Computed values

PBE0-D3(BJ)//ωB97X-D3(BJ) gives the gas-phase dissociative electron attachment e⁻ + n-C4H10 → nPr⁻ + CH3 (parent molecule: butane) (remark: not checked against measurements) a thermochemical threshold energy at 0 K of 3.85 eV.
ωB97M-V//ωB97X-D3(BJ) gives the gas-phase dissociative electron attachment e⁻ + GaFI2 → GaFI + I⁻ (remark: not checked against measurements) a thermochemical threshold energy at 0 K of -0.20 eV.
PBE0-D3(BJ)//ωB97X-D3(BJ) predicts that the gas-phase ion-pair formation e⁻ + HCOCl → CHCl⁺ + O⁻ + e⁻ (remark: not checked against measurements) has a thermochemical threshold energy at 0 K of 15.46 eV.
ωB97M-V//ωB97X-D3(BJ) gives the gas-phase ion-pair formation e⁻ + tBuF → CH3CFCH3⁺ + CH3⁻ + e⁻ (parent molecule: tert-butyl fluoride) (remark: not checked against measurements) a thermochemical threshold energy at 0 K of 10.75 eV.
CCSD(T)//ωB97X-D3(BJ) predicts that F⁺ fragment ion production via e⁻ + PF$_5$ → PF$_4$ + F⁺ + 2e⁻ in the gas phase (remark: not checked against measurements) has a thermochemical threshold energy at 0 K of 23.02 eV.
ωB97M-V//ωB97X-D3(BJ) gives the gas-phase dissociative electron attachment e⁻ + WF6 → WF5⁻ + F (remark: not checked against measurements) a thermochemical threshold energy at 0 K of 2.57 eV.
PBE0-D3(BJ)//ωB97X-D3(BJ) gives the gas-phase dissociative electron attachment e⁻ + InMe(SMe) → In(SMe)⁻ + CH3 (remark: not checked against measurements) a thermochemical threshold energy at 0 K of 0.37 eV.
CCSD(T)//ωB97X-D3(BJ) gives the gas-phase dissociative ionization e⁻ + SiH2(vinyl) → SiH(vinyl) + H⁺ + 2 e⁻ (remark: not checked against measurements) a thermochemical threshold energy at 0 K of 16.40 eV.
r2SCAN-D4//ωB97X-D3(BJ) gives the gas-phase dissociative ionization e⁻ + AlMeI2 → AlMeI⁺ + I + 2 e⁻ (remark: not checked against measurements) a thermochemical threshold energy at 0 K of 10.27 eV.
r2SCAN-D4//ωB97X-D3(BJ) predicts that Br⁺ fragment ion production via e⁻ + TaBr$_2$ → TaBr + Br⁺ + 2e⁻ in the gas phase (remark: not checked against measurements; includes a large, rough spin-orbit shift; a ground state's spin is unsure) has a thermochemical threshold energy at 0 K of 16.64 eV.
CCSD(T)//ωB97X-D3(BJ) gives the gas-phase ion-pair formation e⁻ + NEt3 → NEt2⁺ (rearranged) + C2H5⁻ + e⁻ (parent molecule: triethylamine) (remark: not checked against measurements) a thermochemical threshold energy at 0 K of 8.52 eV.
r2SCAN-D4//ωB97X-D3(BJ) gives the gas-phase ion-pair formation e⁻ + InMe(OH) → InMe⁺ + OH⁻ + e⁻ (remark: not checked against measurements) a thermochemical threshold energy at 0 K of 8.23 eV.
r2SCAN-D4//ωB97X-D3(BJ) gives the electron-attachment-induced cleavage of vapor-phase H$_2$S$_2$ into neutral HSS and the atomic hydrogen anion (parent molecule: disulfane) (remark: not checked against measurements) a thermochemical threshold energy at 0 K of 2.25 eV.
PBE0-D3(BJ)//ωB97X-D3(BJ) predicts that the reaction Co(SiH$_3$)(CO)$_2$(g) + e⁻ → Co(SiH$_3$)(CO)⁻(g) + CO⁺(g) + e⁻ (remark: not checked against measurements; a ground state's spin is unsure) has a thermochemical threshold energy at 0 K of 13.53 eV.
PBE0-D3(BJ)//ωB97X-D3(BJ) predicts that SH⁻ formation from SiF$_3$(SH) by gas-phase DEA with loss of neutral SiF$_3$ (remark: not checked against measurements) has a thermochemical threshold energy at 0 K of 1.84 eV.
PBE0-D3(BJ)//ωB97X-D3(BJ) gives Br⁺ fragment ion production via e⁻ + MoOBr$_4$ → MoOBr$_3$ + Br⁺ + 2e⁻ in the gas phase (remark: not checked against measurements) a thermochemical threshold energy at 0 K of 13.14 eV.
r2SCAN-D4//ωB97X-D3(BJ) predicts that the gas-phase dissociative electron attachment e⁻ + i-C3F7OCH3 → i-C3F7⁻ + OCH3 (parent molecule: heptafluoroisopropyl methyl ether) (remark: not checked against measurements) has a thermochemical threshold energy at 0 K of 1.21 eV.
PBE0-D3(BJ)//ωB97X-D3(BJ) predicts that the gas-phase dissociative ionization e⁻ + MoMe(CO) → MoMe⁺ + CO + 2 e⁻ (remark: not checked against measurements) has a thermochemical threshold energy at 0 K of 8.42 eV.
CCSD(T)//ωB97X-D3(BJ) predicts that the gas-phase ion-pair formation e⁻ + YMeCl2 → YMeCl⁺ + Cl⁻ + e⁻ (remark: not checked against measurements) has a thermochemical threshold energy at 0 K of 8.04 eV.
ωB97M-V//ωB97X-D3(BJ) predicts that the polar dissociation of an isolated Nb(OH)₃ molecule to Nb(OH)₂⁺ and OH⁻ by electron impact (remark: not checked against measurements; a ground state's spin is unsure) has a thermochemical threshold energy at 0 K of 9.82 eV.
PBE0-D3(BJ)//ωB97X-D3(BJ) gives the gas-phase dissociative electron attachment e⁻ + NHtBu → tBu⁻ + NH (parent molecule: tert-butylaminyl radical) (remark: not checked against measurements) a thermochemical threshold energy at 0 K of 3.44 eV.
B2GP-PLYP-D3(BJ)//ωB97X-D3(BJ) gives the ionizing electron–IrH(PF$_3$)$_2$ collision producing IrH(PF$_3$) + PF$_3$⁺ + 2e in the gas phase (remark: not checked against measurements) a thermochemical threshold energy at 0 K of 13.31 eV.
r2SCAN-D4//ωB97X-D3(BJ) gives the gas-phase dissociative electron attachment e⁻ + Me2S2 → CH3SSCH2⁻ + H (parent molecule: dimethyl disulfide) (remark: not checked against measurements) a thermochemical threshold energy at 0 K of 2.31 eV.
CCSD(T)//ωB97X-D3(BJ) predicts that the gas-phase dissociative ionization e⁻ + GaMeBr → GaMe⁺ + Br + 2 e⁻ (remark: not checked against measurements) has a thermochemical threshold energy at 0 K of 10.17 eV.
r2SCAN-D4//ωB97X-D3(BJ) predicts that the gas-phase dissociative electron attachment e⁻ + GeMe2(CF3) → GeMe(CF3) + CH3⁻ (remark: not checked against measurements) has a thermochemical threshold energy at 0 K of 2.19 eV.
CCSD(T)//ωB97X-D3(BJ) gives the electron-attachment-induced cleavage of vapor-phase TaCl$_3$(NH$_2$) into neutral TaCl$_2$(NH$_2$) and the atomic chlorine anion (remark: not checked against measurements; a ground state's spin is unsure) a thermochemical threshold energy at 0 K of 0.88 eV.
ωB97M-V//ωB97X-D3(BJ) gives the gas-phase dissociative electron attachment e⁻ + Rh(Me-amd)(CO) → Rh(Me-amd)⁻ + CO (Me-amd: N,N'-dimethylacetamidinato) (remark: not checked against measurements; a ground state's spin is unsure) a thermochemical threshold energy at 0 K of 1.89 eV.
PBE0-D3(BJ)//ωB97X-D3(BJ) predicts that the gas-phase dissociative ionization e⁻ + Hf(NH2)(NMe2)2 → Hf(NH2)(NMe2) + NMe2⁺ + 2 e⁻ (remark: not checked against measurements; a ground state's spin is unsure; the ion is taken intact, though it has a lower isomer) has a thermochemical threshold energy at 0 K of 12.50 eV.
CCSD(T)//ωB97X-D3(BJ) predicts that the gas-phase dissociative ionization e⁻ + GeHEt → GeH + C2H5⁺ + 2 e⁻ (remark: not checked against measurements) has a thermochemical threshold energy at 0 K of 10.63 eV.
B2GP-PLYP-D3(BJ)//ωB97X-D3(BJ) gives the gas-phase ion-pair formation e⁻ + TiCp2Me → TiCpMe⁺ + Cp⁻ + e⁻ (remark: not checked against measurements) a thermochemical threshold energy at 0 K of 8.48 eV.
CCSD(T)//ωB97X-D3(BJ) gives the gas-phase ion-pair formation e⁻ + SeMe2 → SeMe⁻ + CH3⁺ + e⁻ (remark: not checked against measurements) a thermochemical threshold energy at 0 K of 10.70 eV.
PBE0-D3(BJ)//ωB97X-D3(BJ) predicts that the electron-attachment-induced cleavage of vapor-phase GeO(OH)$_2$ into neutral Ge(OH)$_2$ and the atomic oxygen anion (remark: not checked against measurements) has a thermochemical threshold energy at 0 K of 2.02 eV.